First-principles data

GaAlB2N4 in Amm2, #38, under biaxial strain of -2.25% in the (001) plane, other dimensions fixed | PET-OMat-S (machine-learned potential) | total energy per atom referenced to zero strain 15.40 meV per atom | average in-plane normal stress (+ tensile, − compressive) -13.68 GPa